DFT results

formula; system; theory; remark; thermochemical threshold energy at 0 K [eV]
the gas-phase dissociative ionization e⁻ + SiH3(OiPr) → SiH3⁺ + OiPr + 2 e⁻; -; CCSD(T)//ωB97X-D3(BJ); not checked against measurements; 12.90
gas-phase dissociative ionization e⁻ + Zn(OMe) → Zn⁺ + OCH3 + 2 e⁻; -; B2GP-PLYP-D3(BJ)//ωB97X-D3(BJ); not checked against measurements; 10.48
the gas-phase dissociative ionization e⁻ + RhCp → Rh⁺ + Cp + 2 e⁻; -; CCSD(T)//ωB97X-D3(BJ); "not checked against measurements; a large triples correction; an atom's spin-orbit lowering may be too small"; 10.75
dissociative electron attachment to gas-phase CHBrI2 yielding CBrI2⁻ + H; -; PBE0-D3(BJ)//ωB97X-D3(BJ); not checked against measurements; 1.45
dissociative electron ionisation of isolated RuH2F to RuH2⁺ + F + 2e⁻ (cation rearranged); -; B2GP-PLYP-D3(BJ)//ωB97X-D3(BJ); "not checked against measurements; a species has a lower, rearranged form"; 11.45
dissociative electron ionisation of an isolated GeH3F molecule into GeH3⁺, atomic fluorine and 2 outgoing electrons; -; B2GP-PLYP-D3(BJ)//ωB97X-D3(BJ); not checked against measurements; 13.26
the gas-phase dissociative electron attachment e⁻ + CoH2F → CoHF⁻ + H; -; r2SCAN-D4//ωB97X-D3(BJ); "not checked against measurements; a ground state's spin is unsure; a species has a lower, rearranged form"; -0.74
gas-phase dissociative electron attachment e⁻ + TeMe(CF3) → TeMe⁻ + CF3; -; PBE0-D3(BJ)//ωB97X-D3(BJ); not checked against measurements; 0.54
dissociative electron attachment to gas-phase Ir(O)H2 yielding IrH2⁻ + O; -; CCSD(T)//ωB97X-D3(BJ); "not checked against measurements; some of this molecule's thresholds have a large triples correction; a ground state's spin is unsure"; 3.44
gas-phase ion-pair formation e⁻ + SnMe3(OCH2CF3) → SnMe2(OCH2CF3)⁺ + CH3⁻ + e⁻; -; B2GP-PLYP-D3(BJ)//ωB97X-D3(BJ); not checked against measurements; 9.48
gas-phase dissociative electron attachment e⁻ + InMe(OEt) → In(OEt)⁻ + CH3; -; r2SCAN-D4//ωB97X-D3(BJ); not checked against measurements; 0.32
gas-phase dissociative ionization e⁻ + HfF(NMe2)3 → HfF(NMe2)2 + NMe2⁺ + 2 e⁻; -; B2GP-PLYP-D3(BJ)//ωB97X-D3(BJ); "not checked against measurements; a ground state's spin is unsure; the ion is taken intact, though it has a lower isomer"; 12.98
the gas-phase dissociative ionization e⁻ + CrO2(NH2)2 → CrO(NH2)2⁺ + O + 2 e⁻; -; B2GP-PLYP-D3(BJ)//ωB97X-D3(BJ); "not checked against measurements; the double hybrid and the other functionals disagree; a structure keeps a stray imaginary mode; spin-contaminated"; 14.74
the gas-phase dissociative ionization e⁻ + Cu(O2CH)2 → Cu(O2CH) + O2CH⁺ (rearranged) + 2 e⁻; -; PBE0-D3(BJ)//ωB97X-D3(BJ); not checked against measurements; 11.20
gas-phase dissociative electron attachment e⁻ + Rh(dmae) → Rh⁻ + dmae; dmae: 2-dimethylaminoethoxo; PBE0-D3(BJ)//ωB97X-D3(BJ); "not checked against measurements; a ground state's spin is unsure; an atom's spin-orbit lowering may be too small"; 2.08
gas-phase dissociative electron attachment e⁻ + FeCpH → FeH + Cp⁻; -; B2GP-PLYP-D3(BJ)//ωB97X-D3(BJ); "not checked against measurements; spin-contaminated"; 2.14